We ran r2SCAN+rVV10//rev-vdW-DF2 on RuO(chd) adsorbed on Ru(10-15) (chd: 1,3-cyclohexadiene) (remark: the same calculation in rev-vdW-DF2 missed its lab check) and found that its formation energy taking Ru(s), CH4(g), H2O(g) and H2(g) as the reference states is 4.01 eV. When the etch step HBr(g) → Br (on 4 Nb) + H (on 3 Nb) (HBr breaking its H-Br bond) on bare niobium (110) facet (cell area 1.23 nm²) is calculated with rev-vdW-DF2//r2SCAN+rVV10 (remark: not checked against measurements), the ΔE from the separated reactants to the product is -3.63 eV. We ran r2SCAN-D4//ωB97X-D3(BJ) on the gas-phase ion-pair dissociation e⁻ + V(O)H → VO⁺ + H⁻ + e⁻ (remark: not checked against measurements) and found that its reaction threshold energy from thermochemistry at 0 K is 9.32 eV. We ran PBEsol ΔSCF on r2SCAN+rVV10 geometries on a Hf atom (in Cl3Hf; bonded to 3 Cl, and to 3 N of the surface) of the adsorbed product of the step N-H* + HfCl4 → N-HfCl3* + HCl on NH-terminated TiN(111) (1 ML of NH on the sites of the next N layer) (1.08 nm⁻² coverage) (remark: its lab check passed, but had no case like this; an idealized termination; its calibration, in a metal, may not carry over; the product may have lower forms; less sure for a transition metal in a compound) and found that its Hf 4f7/2 XPS peak position on a Fermi-referenced binding-energy scale calibrated with one measured line is 15.82 eV. We ran ωB97X-D3(BJ) on the transition state of the gas-phase reaction MoH2Cp2 + Si(OH)(NH2)3 → MoH(OSi(NH2)3)Cp2 + H2 (singlet path; second reactant: a molecular model of a silanol on nitride; surface modeled: silicon nitride) and found that its magnitude of the imaginary wavenumber is 654 cm⁻¹, its length of the additional Mo-H bond between the two reactants is 2.35 Å, its Mayer bond index of the additional Mo–H bond joining the two reactants is 0.19 and its Hirshfeld group charge Q of the atoms originating from the first reactant is 0.51 e. We ran PBE0-D3(BJ)//ωB97X-D3(BJ) on gaseous SbH2(SMe) (name: dihydrido(methanethiolato)antimony) (remark: not checked against measurements) and found that its vertical ionization potential is 8.83 eV, its adiabatic ionization potential is 8.37 eV, its adiabatic EA is 0.34 eV and its VDE of the anion is 1.06 eV. When Al(C2H5)2(EtCp) adsorbed on Al-terminated RuAl(100) is calculated with rev-vdW-DF2 (remark: this method missed its lab check on binding energies), the harmonic ΔG_ads at 200 °C, 10 Pa is -0.24 eV, the harmonic ΔG_ads at 300 °C, 10 Pa is 0.09 eV and the harmonic ΔG_ads at 400 °C, 10 Pa is 0.42 eV. When an O atom (bonded to 2 In and 2 Zn; 1.71 Å from the defect) at an O vacancy holding two H (charge +2; as one H on metal and a hydroxyl; the missing O was bonded to 4 In; nearest metals In at 2.0 Å, In at 2.1 Å, In at 2.4 Å, In at 2.6 Å and In at 3.5 Å) in non-crystalline In-Zn oxide of metal composition In:Zn = 1:1 is calculated with LAK on r2SCAN geometries (remark: such values missed their lab check; a learned potential made the glass), the ¹⁷O QCC (C_Q) is -2.78 MHz. We ran r2SCAN on HSE06 geometries on interstitial H in BN (F-43m) (charge 0, spin 1/2, about C3v symmetry) and found that its spin population summed over all B atoms is 0.58 electrons, its spin population summed over all H atoms is 0.15 electrons and its spin population summed over all N atoms is 0.28 electrons. When an N atom (bonded to N and O) of intact adsorbed N2O on clean monoclinic HfO2(-111) slab (0.76 nm⁻² coverage) is calculated with r2SCAN ΔSCF on r2SCAN+rVV10 geometries (remark: not checked against measurements), the initial-state part of the N 1s shift (relative to N bonded to N and O in gaseous N2O) is 0.80 eV. When the carbon interstitial (C_i) in α-quartz GeO2 (in the most stable geometry along its diffusion pathway) is calculated with PBEsol (remark: a rival form or path lies close; not checked against measurements), the defect relaxation volume for q = 0 is 18.8 Å^3. We ran rev-vdW-DF2 on solid Cu2(C8H17N2O)2 (C8H17N2O has SMILES COC(=NC(C)C)[N-]C(C)C) (molecular solid crystallizing in P-1, primitive cell containing 4 formula units) and found that its mean Cu–N bond distance is 1.873 Å, its mean bridged Cu-Cu distance is 2.459 Å, its smallest intermolecular O–H separation is 2.34 Å, its smallest intermolecular C–H separation is 2.75 Å, its closest intermolecular H···H contact is 2.23 Å and its smallest intermolecular Cu–C separation is 3.43 Å.